Formula, Symmetry, Case, Functional, "Calculated direct gap E_g,dir [eV]", lab value
(11-20)-oriented ordered Mg0.5Cd0.5Se surface, "R3m, rhombohedral", 4.3 Å film, HSE, 3.380, -
(111)-oriented vacancy-ordered double perovskite rubidium hexabromostannate surface, -, 6.1 Å film, HSE06@PBE, 2.847, -
ordered WS1.5Se0.5, "Pm, monoclinic", "2D slab, 2 layers", HSE06@PBE, 2.235, -
(001)-oriented rock-salt lithium chloride surface, -, 10.3 Å film, HSE, 7.098, "bulk LiCl (rock salt, Fm-3m): band gap = 9.4 eV (mostly low-temperature values)"